Calculated properties

According to r2SCAN+rVV10, manganese disulphide (No. 186) has an E(VB) − E(VB−1) in the spin channel of the valence-band maximum of 0.00 eV.

According to r2SCAN, Y2Pd3PtAl2 (P3m1) has an average Bader volume of Y of 14.9 Å^3, an average Bader volume of Pd of 24.2 Å^3, an average Bader volume of Pt of 28.4 Å^3 and an average Bader volume of Al of 9.4 Å^3.

At the r2SCAN with spin–orbit coupling level, Ba(BrO3)2·H2O (No. 15) shows a band gap E_g including spin-orbit coupling (r2SCAN) of 4.81 eV.

According to r2SCAN+rVV10, Rb3Ag2PdBr9 (P-3m1) has a Br 4p electron count per atom (filled states) of 5.5 and an occupied Br 4p band center relative to the Fermi level of -2.27 eV.

At the r2SCAN level, B2 RhZn shows a plasma frequency ω_p of 7.38 eV, an RMS Fermi velocity of 7.89 ×10⁵ m/s and a figure of merit ρ_0λ of 7.34 ×10⁻¹⁶ Ω m².

At the r2SCAN level, SrMg2In (No. 63) shows a worst-axis resistivity scaling figure of merit ρ_0 × λ of 29.5 ×10⁻¹⁶ Ω m².

According to r2SCAN, Cs3Re4O4(PO4)3 (No. 215) has an O 2p electron count per atom (filled states) of 4.9 and a VBM-referenced center of mass of the occupied O 2p partial DOS of -6.67 eV.

At the r2SCAN+rVV10 level, CsP7 (No. 57) shows a hole effective mass along the c axis of 0.44 m_0, a hole effective mass along the b axis of 1.1 m_0 and an a-axis hole effective mass of 2.6 m_0.